First-principles data

When AlN (aluminium nitride) [Fm-3m, cubic] (-1.5% uniaxial strain along [001]) is calculated with MN12-L, the direction-averaged hole mass mh (harmonic mean) is 0.643 m_0.